First-principles data

* NaCrF6 (Pnma): r2SCAN+U+rVV10 formation energy -2.54 eV per atom
* Pb4Al2AgZr7HfN4 (Pm): r2SCAN formation energy -0.92 eV per atom
* Ti5TaBi2 (P4/mmm): r2SCAN formation energy -0.12 eV per atom
* Bi2Hf2N (P-3m1): r2SCAN formation energy -0.82 eV per atom
* CsNaSiAs2 (Cmme): r2SCAN+rVV10 formation energy -0.56 eV per atom
* NaTlAgMgSbSe4 (R3m): r2SCAN+rVV10 formation energy -0.71 eV per atom
* Zn4N2ClF (I-42m): r2SCAN+rVV10 formation energy -0.77 eV per atom
* Ga8AsBr8Cl7 (C2): rev-vdW-DF2 formation energy -0.81 eV per atom
* Sr3NTe (Pm-3m): r2SCAN formation energy -1.07 eV per atom
* CoFeSi2 (P21): r2SCAN formation energy -0.40 eV per atom
* AlZrMgLi (F-43m): r2SCAN formation energy -0.04 eV per atom
* TmVO4 (I41/a): r2SCAN formation energy -3.30 eV per atom
* Pd2Zr3LiN (Fd-3m): PBEsol formation energy -0.95 eV per atom
* TaAg2KS4 (Ama2): r2SCAN formation energy -0.88 eV per atom
* Pd2FeMg (I4/mmm): r2SCAN formation energy -0.37 eV per atom
* Ru4SrCsGe2As2 (P4/mmm): r2SCAN formation energy -0.53 eV per atom
* FeOF (P2/m): r2SCAN+U formation energy -2.10 eV per atom
* TaMgLaBaO6 (R3): HSE06 formation energy -3.18 eV per atom
* In8Ba5Na2Se5 (I4/mmm): r2SCAN formation energy -1.23 eV per atom
* IrAgO3 (P-1): r2SCAN formation energy -0.58 eV per atom
* Ga24In8P31N (P1): r2SCANh formation energy -0.47 eV per atom
* Bi2O3 (P-1): r2SCAN+D4 formation energy -1.30 eV per atom [lab value: Bi2O3 (monoclinic, P21/c): formation enthalpy -574 kJ/mol (298 K)]
* Sn3GaCuMgAs6 (P-42m): r2SCAN+rVV10 formation energy -0.25 eV per atom
* 2H-NbSe2: optB88-vdW formation energy -0.88 eV per atom